Computed values

Task: estimate the TASK on r²SCAN geometries result for R3m InGaZnO4 with 2.78% of the O atoms replaced by S (1.4×10²¹ cm⁻³) (crystal with Ga and Zn in separate layers, periodic array of neutral dopants, site beside 1 Ga and 3 Zn, at the undoped r2SCAN lattice, site symmetry m, no spin-orbit coupling) (remark: not checked against measurements; another form is close in energy, and other methods may prefer it).
Answer: dopant scattering potential for electrons (rms matrix element times cell volume, between states 0.73 Å⁻¹ apart and 1.51 eV from the band edge) 22 eV Å³

Q: What does RPBE//r²SCAN+rVV10 give for a neutral Ge atom on In's site in clean InSb(110) (1.80 nm² cell) (remark: r2SCAN+rVV10 missed its lab check)?
A: The segregation energy from the sixth atomic layer to the top atomic layer (negative if favourable) is -0.20 eV, the segregation energy from the sixth atomic layer to the third atomic layer (negative if favourable) is -0.07 eV and the segregation energy from the sixth atomic layer to the fourth atomic layer (negative if favourable) is 0.00 eV.

Task: estimate the rev-vdW-DF2//r²SCAN+rVV10 result for the reaction P(SiH3)3(g) → P(SiH3)2* + SiH3* (dissociative adsorption; P(SiH3)2 goes to the Ge adatom and SiH3 to the Ge rest atom) at an adatom and the nearest rest atom (bare Ge and bare Ge) on clean Ge(111)-2×2 with adatoms (1.66 nm² cell) (remark: r2SCAN+rVV10 missed its lab check on barriers).
Answer: activation barrier (from the adsorbed state) 0.32 eV, transition-state energy (relative to the separated reactants) -0.26 eV, reverse barrier 0.94 eV and overall barrier (largest rise from any state to a later one) 0.32 eV

Q: What does r²SCAN with HSE06 band edges give for interstitial Pd in rhombohedral YOF [R-3m] (remark: a lower state may be missing; less sure for a partly filled d or f shell; an unsure finite-size correction; the host's gap may be too narrow)?
A: The transition level above valence band (+3/+2) is 1.43 eV and the transition level below conduction band (+3/+2) is 5.21 eV.

Q: What does r²SCAN + Landauer transport give for Mn at the (11-24)[1-100] symmetric tilt grain boundary in hcp Ru (substituting for Ru, 3.1 solute atoms per nm²) (remark: this method missed its lab check on pure metals' clean boundaries; what a magnetic solute adds depends strongly on the functional; may not be converged)?
A: The specific resistance of one spin channel alone (spin up) is 1.33 fΩ m² and the specific resistance of one spin channel alone (spin down) is 1.42 fΩ m².

Task: estimate the HISS result for W replacing Hf paired with H in an interstitial position (W_Hf–H_i) in m-hafnium oxide (net spin 0 μB at charge +3 and 1 μB at charge +2) (remark: the pair isn't bound at some charges; such barriers missed their lab check, and real ones can be far lower).
Answer: classical capture barrier from the configuration-coordinate curves (electron capture at charge +3) 1.68 eV and Marcus capture barrier (electron capture at charge +3) 1.74 eV

Q: What does DD-r²SCAN give for Si replacing Al (SiAl) in theta-alumina [C2/m] (on the Al site with 4 O neighbours at a mean 1.77 Å, net spin 1 μB at charge 0 and 0 μB at charge -1) (remark: one charge is never the lowest (negative U); a lower electronic state was found; such barriers missed their lab check, and real ones can be far lower)?
A: The classical capture barrier from the configuration-coordinate curves (electron capture at charge 0) is 0.09 eV and the Marcus capture barrier (electron capture at charge 0) is 0.09 eV.

Task: estimate the r²SCAN+rVV10 result for Si(111), with one F on each top Si atom, after adsorbing 6.9 F per nm² (1.15 nm² cell) (remark: a rebuilt layer, which a real surface needn't reach).
Answer: mean Bader charge before the modification (surface Si bonded to 1 F of the added atoms) 0.29 e, mean Bader charge after the modification (surface Si bonded to 1 F of the added atoms) 0.98 e, mean length of the intact back bonds to Si before the modification (surface Si bonded to 1 F of the added atoms) 2.347 Å and mean length of the intact back bonds to Si after the modification (surface Si bonded to 1 F of the added atoms) 2.358 Å

Task: estimate the DFT (r2SCAN) result for an In atom (bonded to 6 O; 3.26 Å from the defect) at interstitial H (charge -1; as a hydroxyl; nearest metals Zn at 2.4 Å, In at 2.6 Å, In at 2.7 Å, In at 3.0 Å and In at 3.3 Å) in amorphous In-Ga-Zn-O (In:Ga:Zn = 4:1:1) (remark: such values missed their lab check, which had only other elements; a learned potential made the glass; metals trap two of the electrons, and in HSE06 such forms are almost never as stable as charge +1; includes a lasting rearrangement of the glass).
Answer: quadrupole coupling C_Q of ¹¹⁵In -230 MHz and field-gradient asymmetry η 0.56

Task: estimate the r²SCAN+rVV10//rev-vdW-DF2 result for the reaction cyclo[C(CHC)CCHCHCH]* → cyclo[C(CH)CCHCHCH]* + C* on Al-terminated Ni2Al3(10-11) (remark: not checked against measurements).
Answer: reaction energy (each species adsorbed separately) -0.24 eV

Task: estimate the HSE06 at r²SCAN's lattice result for P replacing Si paired with a Si monovacancy (PSi–VSi) in hafnon (hafnium silicate) (charge -3, C1 symmetry, local vibrational mode: the only one) (remark: its lab check passed, but had no case like this; the structure may be metastable in r2SCAN; may lie within the host's longitudinal optical band).
Answer: harmonic wavenumber 1166 cm-1

Task: estimate the r²SCAN on r²SCAN+rVV10 geometries result for an O atom (bonded to C and Ru, and to 2 Mo of the surface) of intact adsorbed Ru(acac)3 on Mo(110) (clean surface) (coverage 0.65 per nm²) (remark: partly dissociated, with a bond stretched by over 18%; at best metastable, as a reacted form is lower).
Answer: Bader charge of O (ground state) -1.15 e, Bader charge of O (with the core hole, counting its charge) -0.75 e and adsorbate's gain of Bader electrons with the core hole (which overstates the charge transfer) 0.77